{"formula": "[Hf(C2H4NO2)(OH)(H2O)4]²⁺ complex in water", "case": "pentagonal bipyramidal, singlet, ligand bound by 1 O on N and 1 carbonyl O, protonated at amide N; ligand, in any protonation state: acetohydroxamate", "xc": "B3LYP-D4/C-PCM with no outer waters", "bond length from Hf to the ligand's O on N [Å]": 2.121, "bond length between Hf and the ligand's carbonyl O [Å]": 2.176, "Hf–O(hydroxide) bond distance [Å]": 1.928, "min. Hf–water bond length [Å]": 2.245, "longest Hf–O(H2O) bond [Å]": 2.292}